Within BEEF-vdW, Ta3V2CN4 (space group P-6m2) is found to have a density of states within about 0.4 eV of the Fermi level of 0.418 states/eV per atom. Within HSE, Hg substituting for Ga in Sc3ZnGa2 (space group P4/mmm) (1 in 8) is found to have a density of states within about 0.4 eV of the Fermi level of 0.426 states/eV per atom. Within HISS, a neutral Ti monovacancy (8-fold site) in Ti₂Te₃ (space group R3̄) (periodic cell with 30 atoms) is found to have a density of states within about 0.4 eV of the Fermi level of 0.438 states/eV per atom. Within HSE03, S substituting for Te in AgAuTe (space group C2/m) (25% S) (remark: doubtful: it relaxed to a cell whose proportions differ from the given one's by over 8%) is found to have a density of states within about 0.4 eV of the Fermi level of 0.056 states/eV per atom.